Simulation summary

compound; symmetry; case; method; calculated band gap [eV]; lab value
Ag2SrO2; I41/amd, #141; -; r2SCAN; 1.79; -
sodium aluminium diphosphate; P21/c, #14; -; HSE06; 7.16; -
CuSe2Cl; I212121, #24; -; r2SCAN+rVV10; 1.10; CuSe2Cl (P21/c): optical gap 1.6 eV (single crystal, 298 K, spectral reflectance)
Na6Nb3SbO4(PO4)6; P1; -; BEEF-vdW; 2.07; -
aluminum vanadate; Fd-3m, #227; -; r2SCAN; 3.23; -
titanium nitride fluoride; Pmmn, #59; -; an optimally tuned hybrid; 1.51; -
YTiNbO6; P212121, #19; -; HSE06; 4.72; -
Cu2TeBr6; R-3, #148; -; HSE06; 2.23; -
LiGaGe6Te2; P3m1, #156; -; HSE06; 0.00; -
Na2AgSb; R3m, #160; -; HSE06; 0.27; -
Zn2SnAs2; P-3m1, #164; -; r2SCAN; 0.00; -
diaspore (aluminum oxyhydroxide); Pnma, #62; -; r2SCAN; 6.58; -
NbMoSi4; P4/mmm, #123; -; r2SCAN+rVV10; 0.00; -
RbIF2; C2/m, #12; -; r2SCAN+rVV10; 3.19; -
Na7CdBC57; P1, #1; -; PBEsol; 0.00; -
rubidium germanium bromide; R3m, #160; start: r²SCAN; GW (G₀W₀@r2SCAN); 1.86; RbGeBr3 (perovskite): band gap 2.74 eV
LaScS3; Cmcm, #63; -; DD-r2SCANH with spin-orbit coupling; 1.51; -
Sr2SiSe4; P21, #4; -; HSE06; 3.34; -
K2ZnSnSe4; I-4, #82; -; HSE06; 2.34; -
Ac2CCl2; R-3m; -; HSE06; 1.05; -
CsWO2F3; Ima2; -; HSE06; 5.94; -
ReAlSi; Cm, #8; -; HSE06; 0.76; -
radium carbonate; R3m, #160; -; r2SCAN; 4.75; -
CsCaTaO4; R-3; -; r2SCAN; 4.77; -
LiNi2FeO4; I4/mmm, #139; -; HSE06; 3.52; -
potassium borohydride; P3m1, #156; -; r2SCAN; 6.59; -
Ga3AsS3; Pmn21, #31; -; HSE06; 2.00; -
ZnTi2SnO6; P-3, #147; -; HSE06; 2.84; -
YSbBr6; R3, #146; -; HSE06 with spin-orbit coupling; 3.69; -
KLi2As; Pmmn, #59; -; HSE06; 1.38; -
thallium molybdate; Fd-3m, #227; -; HSE06; 2.56; -
RbAsSe2; C2/m, #12; -; HSE06; 1.52; -